Calculated properties

wurtzite-structure GaN containing 16.7 at.% zinc and 16.7 at.% silicon relative to total cations ((0001) film at 0% biaxial strain, one quasi-random Ga32Zn8Si8N48 cell) was studied in r²SCAN+rVV10, where its effective number of nearest neighbors of N equals 3.7 and its average bond distance of N to its bonded neighbors equals 1.901 Å.
AlN (P63mc) (wurtzite structure, in compression along [10-10], other stresses relaxed) was studied in r2SCAN, where its lowest phonon frequency at 12% compressive strain (small-supercell wavevectors, translational modes excluded, negative if imaginary) equals 4.71 THz.
Within r²SCAN+rVV10//rev-vdW-DF2, BF3(ads) → BF2(ads) + F(ads) on the W(110) surface (remark: the same calculation in rev-vdW-DF2 missed its lab check) is found to have a forward activation barrier from the adsorbed reactant of 0.40 eV and a transition-state energy relative to the gas-phase reactant of -0.54 eV.
Within RPBE//rev-vdW-DF2, pentane-2,4-dionate on the Cu(111) surface (1.41 nm² cell, acac: acetylacetonate) (remark: not checked against measurements) is found to have a ΔEf per adsorbate at θ = 0.7 nm⁻² (ref. CH4(g), H2O(g), H2(g)) of 7.06 eV, a ΔEf per adsorbate at θ = 1.4 nm⁻² (ref. CH4(g), H2O(g), H2(g)) of 7.10 eV, a ΔEf per adsorbate at θ = 2.1 nm⁻² (ref. CH4(g), H2O(g), H2(g)) of 7.19 eV, a ΔEf per adsorbate at θ = 2.8 nm⁻² (ref. CH4(g), H2O(g), H2(g)) of 7.27 eV, a ΔEf per adsorbate at θ = 3.5 nm⁻² (ref. CH4(g), H2O(g), H2(g)) of 7.43 eV and a ΔEf per adsorbate at θ = 4.3 nm⁻² (ref. CH4(g), H2O(g), H2(g)) of 7.70 eV.
Al3Y (#194) (0.2 at.% excess Al) was studied in RPBE + transition-state theory with r²SCAN vibrations (remark: the same calculation in r2SCAN missed its lab check on diffusion in compounds; a lower path may exist), where its local Arrhenius slope −kB ∂ln D/∂(1/T) at 300 °C for net-transport, non-tracer D of whole formula units within the basal plane equals 3.30 eV, its base-10 logarithm of the in-plane (basal) formula-unit diffusion coefficient for net, non-tracer transport, in cm²/s, at 100 °C equals -46.5, its base-10 logarithm of the in-plane (basal) formula-unit diffusion coefficient for net, non-tracer transport, in cm²/s, at 300 °C equals -30.9 and its base-10 logarithm of the in-plane (basal) formula-unit diffusion coefficient for net, non-tracer transport, in cm²/s, at 400 °C equals -26.6.
the reaction CH3N(C)CH2CNCH2* → CH3N(C)CH2CNCH* + H* on Ni(111) was studied in rev-vdW-DF2 (remark: this method missed its lab check), where its forward activation barrier from the adsorbed reactant equals 0.54 eV.
gaseous AsF2Br (name: bromodifluoroarsine) was studied in ωB97M-V//ωB97X-D3(BJ), where its Br 4p character of the vertically ionized orbital equals 76 %, its As 4p character of the vertically ionized orbital equals 8 %, its As 4s character of the vertically ionized orbital equals 8 %, its F 2p character of the vertically ionized orbital equals 7 % and its hole-orbital RMS radius (vertical ionisation) equals 1.7 Å.
atomic Cl on I-precovered Ir(111) (5.8 I/nm²) (1.03 nm² cell) was studied in rev-vdW-DF2 (remark: this method missed its lab check on clean surfaces), where its adsorption energy (negative values indicate binding) equals -3.09 eV and its adsorption energy penalty vs. the clean surface (positive = weaker binding) equals 0.13 eV.
Within HSE06-D3(BJ)//r²SCAN+rVV10, the reaction O-H* + Ru(cymene)(chd) → O-Ru(chd)(cymene·H)* (Ru(cymene)(chd) = (1,3-cyclohexadiene)(p-cymene)ruthenium) on methylated amorphous SiO2 as a model for SiOCH, with 2.8 Si–CH3 nm⁻² and 1.4 OH nm⁻² (1.45 nm² cell) (remark: r2SCAN+rVV10 missed its lab check on barriers; a lower path may exist; one patch of a glass that a learned potential made; the slab may have a lower form) is found to have a reaction barrier from the adsorbed state of 1.87 eV and an apparent barrier (transition state vs. separated reactants) of 0.84 eV.
Within r²SCAN+rVV10, initially bare Si0.5Ge0.5(100), with buckled dimers (p(2×2)), after adsorbing 6.5 Br per nm² (1.23 nm² cell) (remark: one random arrangement of the alloy) is found to have a Q_Bader (mean, before modification) of surface Si that ends up bonded to 1 added Br of 0.03 e, a mean Bader charge of surface Si bonded to 1 added Br, after modification of 0.84 e, a mean back-bond length before the modification step for surface silicon that takes up 1 added Br (only bonds to germanium and silicon that remain intact) of 2.382 Å and a mean interatomic distance along the retained back-bonds between surface Si bound to 1 newly introduced Br and its Ge and Si neighbours, following modification of 2.399 Å.
Within r²SCAN+rVV10 with spin–orbit coupling, a neighbouring pair of S vacancies in one S sublayer of free-standing monolayer 1T-ZrS2 (remark: a shallow level, mostly set by the cell's size; depends on the cell's size; such values missed their lab check) is found to have a (+1/0) defect level above the top of the valence band of 1.28 eV, a (+1/0) defect level below the bottom of the conduction band of 0.21 eV and a charge-state transition energy E(+1/0) on the absolute vacuum scale of -5.47 eV.
Within PBE0-D3(BJ), the gas-phase reaction ZrCl3(SMe) → ZrCl3 + SMe (remark: not checked against measurements) is found to have a bond strength as the dissociation enthalpy at T = 298 K of 342.1 kJ/mol and an entropy of reaction, ΔS_rxn (T = 298 K, P = 1 bar) of 159 J/(mol K).